DFT results

| formula | case | functional | remark | result |
|---|---|---|---|---|
| substitutional germanium on an nickel site in a-Ni55W45 | mean of the per-site values | r²SCAN | not checked against measurements; a learned potential made the glass; only 2 sites gave a value; sites were chosen for an easy hop of the host's atom | Eb(solute–V_Ni), neighbouring pair, positive for attraction 0.13 eV; Em into a neighbouring V_Ni 0.98 eV |
| Y on Ni's site in amorphous Ni50Zr50 | mean over sites | r²SCAN | not checked against measurements; a learned potential made the glass; only 1 site gave a value; sites were chosen for an easy hop of the host's atom | Eb(solute–V_Ni), neighbouring pair, positive for attraction 0.20 eV; Em into a neighbouring V_Ni 0.17 eV |
| substitutional antimony on an nickel site in a-Ni50Zr50 | mean of the per-site values | r²SCAN | not checked against measurements; a learned potential made the glass; only 1 site gave a value; sites were chosen for an easy hop of the host's atom | Eb(solute–V_Ni), neighbouring pair, positive for attraction 0.03 eV; Em into a neighbouring V_Ni 0.60 eV |
| substitutional gallium on an nickel site in a-Ni55W45 | mean of the per-site values | r²SCAN | not checked against measurements; a learned potential made the glass; only 2 sites gave a value; sites were chosen for an easy hop of the host's atom | Eb(solute–V_Ni), neighbouring pair, positive for attraction 0.01 eV |
| substitutional tantalum on an nickel site in a-Ni55W45 | mean of the per-site values | PBEsol on r2SCAN geometries | not checked against measurements; a learned potential made the glass; only 2 sites gave a value; sites were chosen for an easy hop of the host's atom | Eb(solute–V_Ni), neighbouring pair, positive for attraction 0.11 eV |